DFT results

| crystal | space group | system | theory | remark | result |
|---|---|---|---|---|---|
| rhombohedral Mg2YPd4Al | R-3m | - | DFT (PBEsol) | - | E_form -0.78 eV/atom |
| monoclinic GeSi2C3 | Cm | point defect B_Si (3-fold site), 1 in every 12 substituted | DFT (r2SCAN) | - | a-axis length 10.40 angstrom; b-axis length 3.100 angstrom; length of lattice vector c 4.556 angstrom; average bond length at the dopant site (3 nearest neighbors) 1.771 angstrom; relative change in mean atomic volume -2.321 % |
| monoclinic Mo2Ir3Pt3 | Pm | - | DFT (r2SCAN) | - | E_form -0.23 eV/atom |
| tetragonal Ag5PO4Te | P4/nmm | point defect Si_P, 1 in every 4 substituted | r²SCAN+SOC | - | theoretical maximum bandgap in the neighbourhood of the Fermi energy 0.719 eV; theoretical highest occupied to lowest unoccupied eigenvalue gap 0.000 eV |
| monoclinic Rh2CoSe6 | C2/m | - | HISS | - | theoretical electronic band gap 0.00 eV |
| (11-20) rhombohedral Be6NiZn surface | R-3m | film thickness 7.3 Å | hybrid DFT (HSE06) | doubtful: it includes the strain energy of another functional's geometry | surface energy 1.76 J/m2 |
| CoSb2-type iridium dinitride | - | point defect O_N (site 2 of 2), 1 in every 24 substituted | MACE-MPA-0 (machine-learned potential) | doubtful | substitutional energy -0.04 eV |
| trigonal Fe2Co2PtNi | P3m1 | neutral point defect Ni_Co (11-fold site), pure-element reservoirs, 36-atom supercell | DFT (PBEsol) | - | formation enthalpy -0.19 eV |
| BiCrF6 | R-3 | - | hybrid DFT (HSE06) | - | theoretical maximum bandgap in the neighbourhood of the Fermi energy 4.946 eV; theoretical highest occupied to lowest unoccupied eigenvalue gap 4.946 eV; maximum site-projected spin moment 2.859 μ_B |
| trigonal InAl4BAs6 | P3m1 | point defect Zn_In, 1 in every 4 substituted | DFT (PBEsol) | doubtful: the moment doesn't fit the electron count, so bands are partly filled on this k-mesh | net magnetic moment of the simulation cell (spin only) 0.771 μ_B; maximum site-projected spin moment 0.048 μ_B |
| cubic Ti3Sn | Pm-3m | point defect Hf_Sn, 1 in every 8 substituted | optB88-vdW | doubtful: it includes the strain energy of another functional's geometry | substitutional energy 1.14 eV |
| SrS2 | C2/c | neutral Sr vacancy, 24-atom cell | DFT (LDA) | - | net magnetic moment of the simulation cell (spin only) 0.002 μ_B; maximum site-projected spin moment 0.000 μ_B |